Simulation summary

According to r2SCAN+rVV10//rev-vdW-DF2, Mo(CH3NCH2) adsorbed on Mo/N-terminated β-Mo2N(001) (remark: the same calculation in rev-vdW-DF2 missed its lab check) has a ΔE$_{f}$ [Mo(s), CH$_{4}$(g), NH$_{3}$(g), H$_{2}$(g) reference] of 2.85 eV. At the LDA on r2SCAN+rVV10 geometries level, F substituting for O at the 180° domain wall on (010) in ferroelectric orthorhombic (Pca2_1) Hf$_{0.5}$Zr$_{0.5}$O$_{2}$ (wall propagation by O passage through the cation plane, tetragonal mode flipped with zero polar-layer shift (local Pbca stacking), (001)-layered cations, defect charge +1, 4-fold O site at (0.25, 0.25, 0.25) of the nonpolar prototype cell, areal defect density 1/(53 Å²)) (remark: not checked against measurements) shows a clean-wall barrier for an equal wall area of 0.766 eV. According to B2GP-PLYP-D3(BJ)//ωB97X-D3(BJ), dissociative attachment (e + RhBr → Rh + Br⁻, gas phase) (remark: not checked against measurements; a ground state's spin is unsure; an atom's spin-orbit lowering may be too small) has a thermochemical threshold at 0 K of -0.17 eV. According to rev-vdW-DF2, Zn(C$_{2}$H$_{5}$)F adsorbed on the W (110) facet (remark: an adsorbate has partly split) has a change in zero-point vibrational energy (ZPVE) upon adsorption of -0.01 eV, a net Bader charge of the adsorbate of -0.51 e, a ΔΦ (after minus before adsorption) at one adsorbate per 1.14 nm² of -0.04 eV and a top harmonic vibrational frequency of the adsorbed species of 2998 cm-1. According to HSE06, a Mn atom occupying a Si lattice site in 4H-silicon carbide (charge-state-specific ground-state geometry) (remark: a doubtful electronic state; its two charges lie on unlike sites or axes; not checked against measurements) has a defect level E(0/-1) − E$_{v}$, hydrostatic strain with ΔV/V₀ = -1.5% of 1.682 eV, a defect level E(0/-1) − E$_{v}$, hydrostatic strain with ΔV/V₀ = +1.5% of 1.594 eV, a thermodynamic transition level ε(0/-1) relative to the valence band maximum under -2% biaxial strain in the (001) plane of 1.767 eV, a thermodynamic transition level ε(0/-1) relative to the valence band maximum under +2% biaxial strain in the (001) plane of 1.174 eV and a thermodynamic transition level ε(0/-1) relative to the valence band maximum, uniaxial stress along [100] giving +1% strain of 1.518 eV. At the HISS level, missing O atom near the interface of an Al$_{2}$O$_{3}$ film on GaN(0001) (1.1 Å into the amorphous Al2O3 from interface 1, the Ga face, (0001), of GaN against Al2O3, at a site bonded to 2 Al + 1 Ga, Fermi level at the VBM of GaN, against O2 molecules) (remark: one site in one model; not checked against measurements) shows a defect formation energy in charge state 0 of 6.21 eV. According to CCSD(T)//ωB97X-D3(BJ), the gas-phase dissociative electron attachment e⁻ + Nb(NtBu)H2 → NbH2 + NtBu⁻ (remark: not checked against measurements; some of this molecule's thresholds have a large triples correction) has a thermochemical threshold at 0 K of 5.66 eV. According to rev-vdW-DF2, an antiparallel bilayer of MoSe2 in AbA CbC stacking (atomic planes listed from the bottom, A/B/C for anions and a/b/c for cations) (remark: not checked against measurements; sensitive to the choice of valence shells) has an energy measured from that of the AbA BaB registry of 23.36 meV per unit cell and an interlayer spacing d (between the facing atomic planes) of 3.246 Å.